DFT results

amorphous SiO2 surface model (OH coverage = 4.1 nm⁻²), band of the umbrella of CH3 bonded to O (3 modes per cell) at the reacting site before the step O-H* + O-Hf(OMe)3* → (O)2Hf(OMe)2* + MeOH (earlier: Hf(OMe)4 monomer binds at O-H and loses OMe as MeOH), cell area 1.5 nm² by r2SCAN+rVV10 (remark: not checked against measurements; one small patch, and a learned potential made the glass) => infrared intensity (per cell, field normal to the surface) 1.2 km/mol
β-Si3N4(0001) functionalized with NH2 at 6.0/nm² and NH at 6.0/nm², band of the symmetric N-H stretch of NH2 bonded to Hf (2 modes per cell) at the reacting site after the step N-Hf(NH2)(NMe2)2* + NH3 → N-Hf(NH2)2(NMe2)* + HNMe2 (earlier: Hf(NMe2)4 binds at N-H and loses NMe2 as HNMe2, then NH3 replaces the grafted group's NMe2 with NH2, releasing HNMe2), cell area 1.5 nm² by PBEsol (remark: not checked against measurements; another conformer than in r2SCAN+rVV10; the product may have lower forms; rough, from few k-points) => infrared intensity (per cell, summed over both in-plane directions) 3.7 km/mol
silicon (001) (clean, 2x1 reconstruction), band of the symmetric Si-Cl stretch of Cl bonded to Si (mixed with the Ge-Si stretch of Si bonded to three Cl and Ge; the higher in wavenumber of 2 such; one mode per cell) at the reacting site after the step SiHCl3(g) → SiCl3* + H* (at the two atoms of one dimer (bare Si and bare Ge)), cell area 2.4 nm² by PBEsol (remark: not checked against measurements; the product may have lower forms) => infrared intensity (per cell, field normal to the surface) 29 km/mol